Computed values

Calculations on the reaction HfCl4 → HfCl3* + Cl* at a full inhibitor layer of (dimethylamino)trimethylsilane (bound by SiMe3(NMe2) → SiC5H14N* + ½ H2; 2.0 per nm²), less one molecule per cell, on clean Mo(110) surface (1.54 nm² cell) with r2SCAN+rVV10 yield a Bader charge of the reacting Mo atom at the transition state of 0.04 e, a Bader charge of the reacting Hf atom at the transition state of 1.78 e and a Bader charge of the reacting Cl atom at the transition state of -0.69 e.